Calculated properties

formula & system & method & remark & result \\
\hline
thermal Ru ALD on Ru(0001) using sequential pulses of (ethylbenzene)(1,3-butadiene)Ru(0), O$_2$ and CH$_3$OH & doses: 10 Pa for 2 s then 100 Pa for 10 s then 100 Pa for 10 s, with 5 s purges, PhEt: ethylbenzene & a mean-field microkinetic model on r2SCAN+rVV10//rev-vdW-DF2 (worse than guessing on published processes) & this model missed its lab check; the precursor already loosens a ligand as it lands; the model has no sink for the precursor's carbon, so any that stays limits growth & lowest temperature of the ALD window (scanned from 50 to 400 °C) 150 °C \\
thermal ALD of Ir on Ir(111) using IrH(CO)$_4$ and O$_2$ & doses: 10 Pa for 2 s then 100 Pa for 10 s, with 5 s purges & a mean-field microkinetic model on optB88-vdW//rev-vdW-DF2 (worse than guessing on published processes) & this model missed its lab check; the model has no sink for the precursor's carbon, so any that stays limits growth & lowest temperature of the ALD window (scanned from 50 to 400 °C) 50 °C \\
AB-type thermal ALD process for Rh on Rh(111) (A = Rh(cod)Cp, B = H$_2$O$_2$) & doses: 10 Pa for 2 s then 100 Pa for 10 s, with 5 s purges, cod: 1,5-cyclooctadiene & a mean-field microkinetic model on rev-vdW-DF2 (worse than guessing on published processes) & this model missed its lab check; the model has no sink for the precursor's carbon, so any that stays limits growth; rests on which adsorbates are assumed to crowd each other; the precursor may go on decomposing, so the real window may end far lower; the film may be impure & lowest temperature of the ALD window (scanned from 50 to 400 °C) 250 °C \\
thermal ALD of TiSi2 on Si-terminated C49-TiSi2(021) (axes a < c < b) from TiCl4, then SiH4 & doses: 10 Pa for 2 s then 100 Pa for 10 s, with 5 s purges & a mean-field microkinetic model on optB88-vdW//rev-vdW-DF2 (worse than guessing on published processes) & this model missed its lab check; some by-products' volatility is assumed & lowest temperature of the ALD window (scanned from 50 to 400 °C) 250 °C; highest temperature of the ALD window (scanned from 50 to 400 °C) 400 °C \\
thermal ALD of RuSi on Ru/Si-terminated CsCl-type RuSi(110) from [RuCl2(CO)3]2, then SiHCl3, then H2 & doses: 10 Pa for 2 s then 100 Pa for 10 s then 100 Pa for 10 s, with 5 s purges & a mean-field microkinetic model on optB88-vdW//rev-vdW-DF2 (worse than guessing on published processes) & this model missed its lab check; growth from the precursor alone may be false; the model has no sink for the precursor's carbon, so any that stays limits growth; some by-products' volatility is assumed; a dose's limit may be the assumed depth at some temperatures & lowest temperature of the ALD window (scanned from 50 to 400 °C) 250 °C \\
thermal ALD cycle TaF$_5$ → purge → SiH$_4$ → purge for TaSi$_2$ on the Si-terminated (10$\bar{1}$2) surface of TaSi$_2$ & doses: 10 Pa for 2 s then 100 Pa for 10 s, with 5 s purges & a mean-field microkinetic model on optB88-vdW//rev-vdW-DF2 (worse than guessing on published processes) & this model missed its lab check; some by-products' volatility is assumed; saturation is unsure, as dense layers rebuild the surface; a dose's limit may be the assumed depth at some temperatures & lowest temperature of the ALD window (scanned from 50 to 400 °C) 150 °C; highest temperature of the ALD window (scanned from 50 to 400 °C) 400 °C \\
thermal ALD of MoSi2 on Si-terminated hexagonal MoSi2(10-11) from MoF6, then SiH4 & doses: 10 Pa for 2 s then 100 Pa for 10 s, with 5 s purges & a mean-field microkinetic model on RPBE//rev-vdW-DF2 (worse than guessing on published processes) & this model missed its lab check; some by-products' volatility is assumed; saturation is unsure, as dense layers rebuild the surface; a dose's limit may be the assumed depth at some temperatures & lowest temperature of the ALD window (scanned from 50 to 400 °C) 375 °C; highest temperature of the ALD window (scanned from 50 to 400 °C) 400 °C \\
thermal ALD of Mo on Mo(321) from MoOCl4, then B2H6 & doses: 10 Pa for 2 s then 100 Pa for 10 s, with 5 s purges & a mean-field microkinetic model on RPBE//rev-vdW-DF2 (worse than guessing on published processes) & this model missed its lab check; every site acts as a step edge in the model; saturation is unsure, as dense layers rebuild the surface & lowest temperature of the ALD window (scanned from 50 to 400 °C) 275 °C \\
thermal ABC-type ALD of CoSi (A = CoCl$_2$, B = SiHCl$_3$, C = H$_2$) on Co/Si-terminated CoSi(100) & doses: 10 Pa for 2 s then 100 Pa for 10 s then 100 Pa for 10 s, with 5 s purges & a mean-field microkinetic model on RPBE//rev-vdW-DF2 (worse than guessing on published processes) & this model missed its lab check; growth from the precursor alone may be false; some by-products' volatility is assumed; a dose's limit may be the assumed depth at some temperatures & lowest temperature of the ALD window (scanned from 50 to 400 °C) 275 °C; highest temperature of the ALD window (scanned from 50 to 400 °C) 300 °C \\
Nb(N(CH$_3$)$_2$)5/purge/SiH$_2$Cl$_2$/purge thermal ALD process for NbSi$_2$ on NbSi$_2$(10$\bar{1}$2) (Si termination) & doses: 10 Pa for 2 s then 100 Pa for 10 s, with 5 s purges & a mean-field microkinetic model on rev-vdW-DF2 (worse than guessing on published processes) & this model missed its lab check; growth from the precursor alone may be false; the model has no sink for the precursor's carbon, so any that stays limits growth; some by-products' volatility is assumed; whether it grows is reversed if a metal atom can join or leave the film with one halogen; saturation is unsure, as dense layers rebuild the surface; rests on which adsorbates are assumed to crowd each other; the precursor may go on decomposing, so the real window may end far lower; the film may be impure & lowest temperature of the ALD window (scanned from 50 to 400 °C) 350 °C \\